Computed values

Task: estimate the HSE06 result for Zr₂NbTe₆ [C2/m, no. 12].
Answer: sizes of the largest moments within atomic spheres (Nb) 0.54 μB

Task: estimate the r2SCAN result for RbAgCrO4 [P31c].
Answer: electrons per atom (filled shells, O 2p) 4.8 and band centre from the valence band top (filled shells, O 2p) -2.82 eV

Q: What does r2SCAN give for CaAu4Al4 [P42/nmc]?
A: The interband ε2 (3 eV) is 12 and the interband ε2 (5 eV) is 4.8.

Task: estimate the r²SCAN+rVV10 result for K5AsS4F2 [Amm2].
Answer: distance to the next valence band 0.15 eV

Q: What does r²SCAN+U+rVV10 give for CsNiScBr₆ [P312, no. 149]?
A: The nearest neighbours (Ni–Br) is 2.57 Å, the nearest neighbours (Sc–Br) is 2.64 Å and the nearest neighbours (Cs–Br) is 3.56 Å.

Q: What does r2SCAN give for CaCu(CO₃)₂ [P1̄, no. 2]?
A: The bulk modulus is 83 GPa.

Q: What does r²SCAN+rVV10 shifted to the HSE06 gap give for Ra₂PoF₂ [I4/mmm, no. 139]?
A: The refractive index at 589 nm (across c) is 2.40 and the refractive index at 589 nm (along c) is 2.23.

Task: estimate the r²SCAN+U+rVV10 result for CsYCuBr₆ [P1, no. 1].
Answer: magnetisation 0.039 T

Task: estimate the r2SCAN result for LiMg₂OsH₇ [P6₃/mmc, no. 194].
Answer: electron mass (in the ab plane) 0.75 m_e and electron mass (along c) 1.2 m_e

Q: What does r²SCAN+rVV10 give for Cs₄AtBr₃ [Cmmm, no. 65]?
A: The formation energy is -1.90 eV/atom.

Task: estimate the r2SCAN result for Th₂CuC₂ [I4/mmm, no. 139].
Answer: formation energy -0.38 eV/atom

Task: estimate the r2SCAN result for VCoGe [Pnma, no. 62].
Answer: nearest neighbours (Co–Ge) 2.30 Å and nearest neighbours (V–Ge) 2.58 Å

Q: What does HSE06 give for Na₃Cr₃SnO₈ [R3̄m, no. 166]?
A: The sizes of the largest moments within atomic spheres (Cr) is 2.51 μB.

Task: estimate the r2SCAN result for Ti₂TaIr [P4₂/mmc, no. 131].
Answer: absorption of a small sphere in water (400 to 700 nm) 13 μm²/μm³ and absorption of a small sphere in water (700 to 1350 nm) 3.5 μm²/μm³

Q: What does r2SCAN give for LaNiCuZn2 [Imm2]?
A: The permittivity at 633 nm (ε1) is -11 and the permittivity at 633 nm (ε2) is 17.

Q: What does r²SCAN+rVV10 give for C₁₄H₁₂CoN₄O₂ [C2/c, no. 15]?
A: The bulk over shear modulus is 3.76, the longitudinal sound speed is 3.51 km/s, the transverse sound speed is 1.55 km/s, the mean sound speed is 1.75 km/s, the Debye temperature is 241 K and the minimum lattice thermal conductivity is 0.79 W/(m K).

Q: What does r2SCAN give for AgZnVO₄ [I4̄, no. 82]?
A: The elastic constant (C16) is -0.9 GPa.

Task: estimate the r2SCAN result for Hf₅Fe₄Pt [P4/mmm, no. 123].
Answer: states at the Fermi level 0.44 per eV per atom

Task: estimate the r²SCAN+U result for Zr₁₅VO₃₂ [P1, no. 1].
Answer: bulk modulus 202 GPa

Q: What does HSE06 give for Ba₂InSbO [P2₁/m, no. 11]?
A: The calculated band gap is 0.52 eV.

Task: estimate the r2SCAN result for Cr₅Si₃ [I4/mcm, no. 140].
Answer: magnetic moment 0.00 μB/atom

Q: What does HSE06 give for Rb4Pu3SnTe8 [R-3m]?
A: The calculated band gap is 0.00 eV.

Task: estimate the r2SCAN result for RbKHF [R3m, no. 160].
Answer: mean Bader basin volume (Rb) 28.4 Å³, mean Bader basin volume (K) 22.1 Å³, mean Bader basin volume (H) 19.8 Å³ and mean Bader basin volume (F) 18.9 Å³

Q: What does r2SCAN give for KEuP₃O₉ [P6̄c2, no. 188]?
A: The electron density of states mass is 0.34 m_e, the effective density of conduction states at 300 K is 4.9e+18 per cm³, the distance to the next conduction band of its spin is 1.07 eV, the distance to the conduction bottom of the other spin is 0.11 eV, the hole density of states mass is 35 m_e and the effective density of valence states at 300 K is 5.2e+21 per cm³.